formula; case; functional; remark; result
R3m-phase InGaZnO4 doped on the Ga site at Ti/(Ti + Ga) = 11.1 at.% (1.4×10²¹ Ti atoms/cm³); crystal with Ga and Zn in separate layers, periodic array of neutral dopants, at the undoped r2SCAN lattice; r2SCAN; not checked against measurements; "mean linear lattice strain if the cell were freed 0.305 %; lattice strain along c if the cell were freed 0.254 %; lattice strain perpendicular to c if the cell were freed 0.330 %; linear lattice strain per dopant density 2.23 Å³; computed change in the band gap from the dopants' lattice strain alone -0.034 eV"
zinc-blende SiC (3C, F-43m) with 6.25% As substitution on the C sublattice (3.0×10²¹ dopants/cm³); periodic array of neutral dopants, at the undoped r2SCAN lattice; r2SCAN; not checked against measurements; "mean linear lattice strain if the cell were freed 1.515 %; linear lattice strain per dopant density 5.01 Å³; computed change in the band gap from the dopants' lattice strain alone 0.030 eV"
hexagonal ZnO (P63mc) with Zr substituting for 2.78% of the Zn atoms (1.2×10²¹ cm⁻³); periodic array of neutral dopants, at the undoped r2SCAN lattice; r2SCAN; not checked against measurements; "mean linear lattice strain if the cell were freed 0.571 %; lattice strain along c if the cell were freed 0.416 %; lattice strain perpendicular to c if the cell were freed 0.649 %; linear lattice strain per dopant density 4.86 Å³; computed change in the band gap from the dopants' lattice strain alone -0.023 eV"
Zn-site-doped InGaZnO4 (R3m, Ti/(Ti + Zn) = 6.25 at.%, N_Ti = 7.7×10²⁰ cm⁻³); crystal with Ga and Zn in separate layers, periodic array of neutral dopants, at the undoped r2SCAN lattice; r2SCAN; not checked against measurements; "mean linear lattice strain if the cell were freed 0.260 %; lattice strain along c if the cell were freed 0.341 %; lattice strain perpendicular to c if the cell were freed 0.220 %; linear lattice strain per dopant density 3.39 Å³; computed change in the band gap from the dopants' lattice strain alone -0.032 eV"
hexagonal ZnO (P63mc) with Al substituting for 2.78% of the Zn atoms (1.2×10²¹ cm⁻³); periodic array of neutral dopants, at the undoped r2SCAN lattice; r2SCAN; not checked against measurements; "mean linear lattice strain if the cell were freed -0.022 %; lattice strain along c if the cell were freed 0.074 %; lattice strain perpendicular to c if the cell were freed -0.070 %; linear lattice strain per dopant density -0.19 Å³; computed change in the band gap from the dopants' lattice strain alone -0.001 eV"
Ga-site-doped InGaZnO4 (R3m, Sn/(Sn + Ga) = 6.25 at.%, N_Sn = 7.7×10²⁰ cm⁻³); crystal with Ga and Zn in separate layers, periodic array of neutral dopants, at the undoped r2SCAN lattice; r2SCAN; not checked against measurements; "mean linear lattice strain if the cell were freed 0.312 %; lattice strain along c if the cell were freed 0.218 %; lattice strain perpendicular to c if the cell were freed 0.358 %; linear lattice strain per dopant density 4.06 Å³; computed change in the band gap from the dopants' lattice strain alone -0.034 eV"
Si:Bi (Fd-3m, 3.12 at.% substitutional, N_Bi = 1.5×10²¹ cm⁻³); periodic array of neutral dopants, at the undoped r2SCAN lattice; r2SCAN; -; "mean linear lattice strain if the cell were freed 0.714 %; linear lattice strain per dopant density 4.61 Å³"
SnO2 (P42/mnm) with P on 6.25% of the Sn sites (1.7×10²¹ cm⁻³); periodic array of neutral dopants, at the undoped r2SCAN lattice; r2SCAN; not checked against measurements; "mean linear lattice strain if the cell were freed -0.478 %; lattice strain along c if the cell were freed -0.647 %; lattice strain perpendicular to c if the cell were freed -0.393 %; linear lattice strain per dopant density -2.77 Å³; computed change in the band gap from the dopants' lattice strain alone 0.173 eV"
β-Ga2O3 (C2/m) with Lu on 8.33% of the Ga sites (3.2×10²¹ cm⁻³); periodic array of neutral dopants, site beside 6 O, at the undoped r2SCAN lattice; r2SCAN; not checked against measurements; "mean linear lattice strain if the cell were freed 1.032 %; lattice strain along a if the cell were freed 1.056 %; lattice strain along b if the cell were freed 1.376 %; lattice strain normal to a and b if the cell were freed 0.663 %; linear lattice strain per dopant density 3.25 Å³; computed change in the band gap from the dopants' lattice strain alone -0.245 eV"
Si3Ge in the P-4m2 structure with 6.25% substitution of Ge by B (7.5×10²⁰ cm⁻³); ordered alloy, periodic array of neutral dopants, at the undoped r2SCAN lattice; r2SCAN; not checked against measurements; "mean linear lattice strain if the cell were freed -0.525 %; lattice strain along c if the cell were freed -0.514 %; lattice strain perpendicular to c if the cell were freed -0.531 %; linear lattice strain per dopant density -6.97 Å³; computed change in the band gap from the dopants' lattice strain alone -0.036 eV"
P-4m2 Si3Ge doped with 1.5×10²¹ cm⁻³ C (12.5% of the Ge sites); ordered alloy, periodic array of neutral dopants, at the undoped r2SCAN lattice; r2SCAN; not checked against measurements; "mean linear lattice strain if the cell were freed -1.355 %; lattice strain along c if the cell were freed -1.412 %; lattice strain perpendicular to c if the cell were freed -1.327 %; linear lattice strain per dopant density -8.99 Å³; computed change in the band gap from the dopants' lattice strain alone -0.086 eV"
SnO2 (P42/mnm) doped on the O site at an atomic ratio H/(H+O) of 2.08% (1.1×10²¹ cm⁻³); periodic array of neutral dopants, at the undoped r2SCAN lattice; r2SCAN; not checked against measurements; "mean linear lattice strain if the cell were freed 0.254 %; lattice strain along c if the cell were freed 0.344 %; lattice strain perpendicular to c if the cell were freed 0.209 %; linear lattice strain per dopant density 2.21 Å³; computed change in the band gap from the dopants' lattice strain alone -0.092 eV"
heavily doped Ge (Fd-3m) with Sb substituting for 1.85% of the host atoms (8.1×10²⁰ cm⁻³); periodic array of neutral dopants, at the undoped r2SCAN lattice; r2SCAN; rough, as the carriers share unlike valleys; "mean linear lattice strain if the cell were freed 0.481 %; linear lattice strain per dopant density 5.94 Å³"
Ge-site-doped SiGe (F-43m) with 8.7×10²⁰ Ga atoms per cm³ (3.7% of that sublattice); ordered alloy, periodic array of neutral dopants, at the undoped r2SCAN lattice; r2SCAN; not checked against measurements; "mean linear lattice strain if the cell were freed 0.017 %; linear lattice strain per dopant density 0.20 Å³; computed change in the band gap from the dopants' lattice strain alone 0.001 eV"
Ga-site-doped InGaZnO4 (R3m, Ti/(Ti + Ga) = 4 at.%, N_Ti = 4.9×10²⁰ cm⁻³); crystal with Ga and Zn in separate layers, periodic array of neutral dopants, at the undoped r2SCAN lattice; r2SCAN; not checked against measurements; "mean linear lattice strain if the cell were freed 0.112 %; lattice strain along c if the cell were freed 0.092 %; lattice strain perpendicular to c if the cell were freed 0.121 %; linear lattice strain per dopant density 2.27 Å³; computed change in the band gap from the dopants' lattice strain alone -0.012 eV"
As-site-doped InAs (F-43m) with 5.6×10²⁰ Te atoms per cm³ (3.12% of that sublattice); periodic array of neutral dopants, at the undoped r2SCAN+rVV10 lattice; r2SCAN; "not checked against measurements; rough, as the carriers share unlike valleys"; "mean linear lattice strain if the cell were freed 0.430 %; linear lattice strain per dopant density 7.74 Å³; computed change in the band gap from the dopants' lattice strain alone -0.071 eV"
2H polytype of MoS2 (P63/mmc) with vanadium replacing 12.5% of the molybdenum (2.3×10²¹ dopant atoms per cm³); bulk layered crystal, periodic array of neutral dopants, at the undoped r2SCAN+rVV10 lattice; r²SCAN+rVV10; not checked against measurements; "mean linear lattice strain if the cell were freed -0.366 %; lattice strain along c if the cell were freed -1.475 %; lattice strain perpendicular to c if the cell were freed 0.188 %; linear lattice strain per dopant density -1.59 Å³; computed change in the band gap from the dopants' lattice strain alone -0.083 eV"
germanium-doped 3C-SiC (F-43m) with [Ge_Si] = 4.5×10²⁰ cm⁻³ (0.926% of that sublattice); periodic array of neutral dopants, at the undoped r2SCAN lattice; r2SCAN; not checked against measurements; "mean linear lattice strain if the cell were freed 0.046 %; linear lattice strain per dopant density 1.02 Å³; computed change in the band gap from the dopants' lattice strain alone 0.001 eV"
Si3Ge in the P-4m2 structure with 6.25% substitution of Ge by Te (7.5×10²⁰ cm⁻³); ordered alloy, periodic array of neutral dopants, at the undoped r2SCAN lattice; r2SCAN; "not checked against measurements; rough, as the carriers share unlike valleys"; "mean linear lattice strain if the cell were freed 0.224 %; lattice strain along c if the cell were freed 0.392 %; lattice strain perpendicular to c if the cell were freed 0.140 %; linear lattice strain per dopant density 2.97 Å³; computed change in the band gap from the dopants' lattice strain alone 0.002 eV"
β-Ga2O3:Ta (C2/m, [Ta] = 9.5×10²⁰ cm⁻³, on 2.5% of Ga sites); periodic array of neutral dopants, site beside 6 O, at the undoped r2SCAN lattice; r2SCAN; not checked against measurements; "mean linear lattice strain if the cell were freed 0.411 %; lattice strain along a if the cell were freed 0.314 %; lattice strain along b if the cell were freed 0.578 %; lattice strain normal to a and b if the cell were freed 0.342 %; linear lattice strain per dopant density 4.32 Å³; computed change in the band gap from the dopants' lattice strain alone -0.097 eV"
hexagonal ZnO (P63mc) with In substituting for 2.78% of the Zn atoms (1.2×10²¹ cm⁻³); periodic array of neutral dopants, at the undoped r2SCAN lattice; r2SCAN; not checked against measurements; "mean linear lattice strain if the cell were freed 0.389 %; lattice strain along c if the cell were freed 0.395 %; lattice strain perpendicular to c if the cell were freed 0.386 %; linear lattice strain per dopant density 3.31 Å³; computed change in the band gap from the dopants' lattice strain alone -0.017 eV"
SnO2 (P42/mnm) at a substitutional Ti doping level of 8.6×10²⁰/cm³ (3.12% of Sn positions); periodic array of neutral dopants, at the undoped r2SCAN lattice; r2SCAN; not checked against measurements; "mean linear lattice strain if the cell were freed -0.139 %; lattice strain along c if the cell were freed -0.208 %; lattice strain perpendicular to c if the cell were freed -0.104 %; linear lattice strain per dopant density -1.61 Å³; computed change in the band gap from the dopants' lattice strain alone 0.051 eV"
3C-SiC (F-43m) with As on 1.56% of the Si sites (7.6×10²⁰ cm⁻³); periodic array of neutral dopants, at the undoped r2SCAN lattice; r2SCAN; not checked against measurements; "mean linear lattice strain if the cell were freed 0.046 %; linear lattice strain per dopant density 0.61 Å³; computed change in the band gap from the dopants' lattice strain alone 0.001 eV"
R3m-phase InGaZnO4 doped on the Ga site at Al/(Al + Ga) = 11.1 at.% (1.4×10²¹ Al atoms/cm³); crystal with Ga and Zn in separate layers, periodic array of neutral dopants, at the undoped r2SCAN lattice; r2SCAN; not checked against measurements; "mean linear lattice strain if the cell were freed -0.164 %; lattice strain along c if the cell were freed -0.074 %; lattice strain perpendicular to c if the cell were freed -0.210 %; linear lattice strain per dopant density -1.21 Å³; computed change in the band gap from the dopants' lattice strain alone 0.017 eV"